DFT results

Formula & Space group & System & Theory & Remark & Result \\
\hline
WMn2Si & Fm-3m & - & LDA & - & density of states within about 0.2 eV of the Fermi level 0.431 states/eV per atom; mean Fermi velocity 2.273 10⁵ m/s; shear modulus (Hill average) 143.3 GPa; Young's modulus (Hill average) 373.2 GPa; elastic constant C11 514.8 GPa; elastic constant C12 214.5 GPa \\
Pd$_{2}$Ta$_{5}$ & I4/mmm & ε$_{biax}$ = +2.4% in the (001) plane, all other strains zero & GGA-PBEsol & - & density of states within about 0.2 eV of the Fermi level 0.887 states/eV per atom; energy relative to the unstrained cell 27.57 meV/atom; mean in-plane stress, positive in tension 10.20 GPa \\
Cr3Si-type PtV$_{3}$ & - & uniaxially strained by -1.5% along [110] & HSE & - & density of states within about 0.2 eV of the Fermi level 0.926 states/eV per atom; energy relative to the unstrained cell 2.728 meV/atom; uniaxial stress, positive in tension -4.465 GPa \\
ordered InP$_{0.25}$Sb$_{0.75}$ & P3m1 & - & LDA+SOC & - & density of states within about 0.2 eV of the Fermi level 0.058 states/eV per atom \\
AlYSi & Cmcm & - & WC & - & density of states within about 0.2 eV of the Fermi level 0.287 states/eV per atom \\
Sn$_{2}$Cu$_{2}$Sr & C2/m & +2% [001] uniaxial strain, lateral dimensions fixed & r²SCAN & - & density of states within about 0.2 eV of the Fermi level 0.367 states/eV per atom; energy relative to the unstrained cell 3.204 meV/atom; uniaxial stress, positive in tension 2.447 GPa \\
Zn$_{3}$Au$_{2}$Nb & P4/mmm & - & AM05 & - & density of states within about 0.2 eV of the Fermi level 0.386 states/eV per atom \\
Sn$_{4}$CuPd$_{2}$ & R$\bar{3}$m & +0.8% equibiaxial strain in (10$\bar{1}$0) & HSE12 & - & density of states within about 0.2 eV of the Fermi level 0.274 states/eV per atom; energy relative to the unstrained cell 1.019 meV/atom; mean in-plane stress, positive in tension 1.005 GPa \\
SnCuNi$_{2}$ & P6$_{3}$/mmc & - & HSEsol & - & density of states within about 0.2 eV of the Fermi level 0.389 states/eV per atom \\
Zn$_{2}$CaSi & R$\bar{3}$m & - & optB86b-vdW & - & density of states within about 0.2 eV of the Fermi level 0.454 states/eV per atom; mean Fermi velocity 6.358 10⁵ m/s \\
Zr2AuAl2 & P4/mbm & - & GGA-PBEsol & - & density of states within about 0.2 eV of the Fermi level 0.367 states/eV per atom; shear modulus (Hill average) 82.27 GPa; Young's modulus (Hill average) 203.1 GPa; elastic constant C11 223.5 GPa; elastic constant C12 97.71 GPa; elastic constant C13 81.19 GPa \\
AuTa & P4/nmm & - & SCAN & - & density of states within about 0.2 eV of the Fermi level 0.720 states/eV per atom; mean Fermi velocity 5.446 10⁵ m/s \\
SnScSr & P4/nmm & - & vdW-DF-cx & - & density of states within about 0.2 eV of the Fermi level 1.372 states/eV per atom \\
NiCu$_{4}$ & C2/m & - & HSE & - & density of states within about 0.2 eV of the Fermi level 0.293 states/eV per atom \\
L12 Ni$_{3}$Ge & Pm$\bar{3}$m & ε$_{biax}$ = -4.5% in the (111) plane, all other strains zero & r²SCAN & doubtful: the average over energy may be far from the value at the Fermi level itself, and can even change the other way & density of states within about 0.2 eV of the Fermi level 0.511 states/eV per atom \\
AlPtLa$_{2}$ & Amm2 & - & HSE & - & density of states within about 0.2 eV of the Fermi level 0.959 states/eV per atom; mean Fermi velocity 2.758 10⁵ m/s \\
BiPbPtO$_{6}$ & P312 & ε$_{biax}$ = +2.4% in the (0001) plane, all other strains zero & vdW-DF3-opt2 & - & density of states within about 0.2 eV of the Fermi level 0.494 states/eV per atom; energy relative to the unstrained cell 13.13 meV/atom; mean in-plane stress, positive in tension 6.141 GPa \\
BeAg2GeTe4 & I-42m, tetragonal & in the unit cell of BeAg2SnTe4 & LDA & - & density of states within about 0.2 eV of the Fermi level 0.323 states/eV per atom \\
LuNiZn4 & P-6m2 & - & OFR2 & - & density of states within about 0.2 eV of the Fermi level 0.486 states/eV per atom \\
B2 ruthenium monoaluminide & - & - & LDA & - & density of states within about 0.2 eV of the Fermi level 0.775 states/eV per atom; mean Fermi velocity 5.726 10⁵ m/s \\
GaWTaTi & F$\bar{4}$3m & at the lattice parameters of TiTaWAl & rSCAN & doubtful: the average over energy may be far from the value at the Fermi level itself, and can even change the other way & density of states within about 0.2 eV of the Fermi level 0.373 states/eV per atom \\
LiAgZnIn & F-43m & - & PBEsol+SOC & - & density of states within about 0.2 eV of the Fermi level 0.258 states/eV per atom; mean Fermi velocity 12.19 10⁵ m/s \\
Ni$_{4}$BC & P4/mmm & at the lattice parameters of Ag$_{4}$BC & OFR2 & - & density of states within about 0.2 eV of the Fermi level 0.537 states/eV per atom \\
AlW & P4/nmm & at the lattice parameters of WSi & r2SCAN-L & - & density of states within about 0.2 eV of the Fermi level 0.468 states/eV per atom; mean Fermi velocity 4.345 10⁵ m/s \\